{"compound": "Pd2Si", "space_group": "I4/mmm, no. 139", "method": "DFT-r2SCAN", "ρ [g/cm³]": 8.71, "energy above the convex hull of competing phases [meV per atom]": 61, "E_coh [eV per atom]": 4.91, "density of states at the Fermi energy [per eV per atom]": 0.36, "measured": "Pd2Si (P-62m): density 9.6 g/cm³"}
{"compound": "CrO4Ta", "space_group": "Pmc21, no. 26", "method": "r2SCAN+U", "ρ [g/cm³]": 6.90, "energy above the convex hull of competing phases [meV per atom]": 97}
{"compound": "O2Pd", "space_group": "P-3m1, no. 164", "system": "temperature: 300, bands: hse06, carriers: holes, doping: 20", "method": "phonons at Γ and the response to a field (r2SCAN+rVV10)", "zero-frequency dielectric constant ε(0) given to AMSET": 13.7, "effective polar-optical-phonon (POP) energy [meV]": 79}
{"compound": "LaSiZn3", "space_group": "I4mm, no. 107", "method": "DFT-r2SCAN", "G [GPa]": 57, "E [GPa]": 140}
{"compound": "BeMg19SSe19", "space_group": "R3m, no. 160", "method": "DFT-HSE06", "calculated VBM–CBM gap [eV]": 0.7}
{"compound": "GeSi3", "space_group": "Pna21", "method": "DFT-r2SCAN", "heat of formation [eV per atom]": 0.0}
{"compound": "Cs2I6Pt", "space_group": "Fm-3m, no. 225", "method": "r2SCAN+rVV10", "G [GPa]": 8, "E [GPa]": 20}
{"compound": "GaGe2SbTe6", "space_group": "R3, no. 146", "method": "DFT-HSE06", "calculated VBM–CBM gap [eV]": 0.7}